Calculated properties

According to PET-OMat-S (machine-learned potential), Ti2Ir3Sn2 (space group R3m) has a formation energy of -0.61 eV/atom.
According to PET-MAD-S 1.6 (machine-learned potential), Pt$_7$Rh$_3$ (space group C2/m, No. 12) has a formation energy of -0.05 eV/atom.
According to PET-OMAD-S (machine-learned potential), Ga$_3$Pd$_2$Ca$_3$Ge (space group P-62m, No. 189) has a formation energy of -0.62 eV/atom.
According to rev-vdW-DF2, CuNiCo (space group P4/nmm, No. 129) (remark: doubtful: it includes the strain energy of another functional's geometry) has a formation energy of 0.02 eV/atom.
According to r2SCAN, W$_{13}$NbTa$_2$ (space group Amm2, No. 38) has a formation energy of -0.06 eV/atom.
According to HSE06, RhCa$_2$F$_8$ (space group C2/m, No. 12) has a formation energy of -2.99 eV/atom.
According to r2SCAN+rVV10+SOC, Zn$_4$BeS$_3$Te$_2$ (space group R3m, No. 160) (remark: doubtful: it includes the strain energy of another functional's geometry) has a formation energy of -0.71 eV/atom.
At the PET-OMat-S (machine-learned potential) level, HfSb (space group P2$_1$3, No. 198) shows a formation energy of -0.52 eV/atom.